First-principles data

When Rh2Pd3Bi4 (P21/m) is calculated with r²SCAN+rVV10, the average volume per atom is 20.3 A^3/atom.

When the scandium selenide Sc₂Se₃ (Fddd) is calculated with r²SCAN, the average volume per atom is 24.3 A^3/atom.

When Na2Mn9SiO12 (P3m1) is calculated with r²SCAN+U, the average volume per atom is 13.2 A^3/atom.

When the indium aluminum nitride In₃Al₂N₅ (P2₁) is calculated with r²SCAN, the average volume per atom is 13.2 A^3/atom.

We ran r²SCAN+rVV10 on BrF₄Li (P4/nmm) and found that its average volume per atom is 15.3 A^3/atom.

We ran r²SCAN+U on Mn2VO4 (Cm) and found that its average volume per atom is 11.2 A^3/atom.

When HfFeSi3 (P-6m2) is calculated with r²SCAN, the average volume per atom is 14.6 A^3/atom.

When the aluminum vanadium oxide AlVO₃ (P1̄) is calculated with r²SCAN+U, the average volume per atom is 10.4 A^3/atom.

When B₂InO₆Sc (R3̄) is calculated with r²SCAN, the average volume per atom is 10.2 A^3/atom.

When the Y-Mo-Mn compound YMo₂Mn (I4/mmm) is calculated with r²SCAN, the average volume per atom is 18.6 A^3/atom.

When the samarium europium nickel carbide Sm₄EuNi₃C (P2₁/m) is calculated with r²SCAN, the average volume per atom is 22.7 A^3/atom.

When the magnesium scandium zirconium nitride MgScZrN₃ (R3m) is calculated with r²SCAN, the average volume per atom is 12.2 A^3/atom.

When the calcium scandium vanadium oxide CaScVO₄ (Pnma) is calculated with r²SCAN, the average volume per atom is 11.2 A^3/atom.

When GeS₇V₂ (P1̄) is calculated with r²SCAN+rVV10, the average volume per atom is 24.0 A^3/atom.

We ran r²SCAN+rVV10 on the zinc gallium hafnium sulfide ZnGa₂HfS₆ (P1̄) and found that its average volume per atom is 20.9 A^3/atom.

When Al₄Ca₃O₁₈Sr₃Te₂ (P321) is calculated with r²SCAN, the average volume per atom is 11.1 A^3/atom.